DFT results

Q: What does r2SCAN+rVV10 give for the reaction CH2CH(CH3)2* → H* + CH2C(CH3)2(g) (β-hydride elimination; the group's β H atom goes to a surface Ge atom that is two bonds from its site) at the two atoms of one dimer (Ge-CH2CH(CH3)2 and Ge-H) on otherwise clean Ge(001)-2×1 (2.56 nm² cell)?
A: The H–Ge distance for the bond formed in the reaction, in the product is 1.55 angstrom.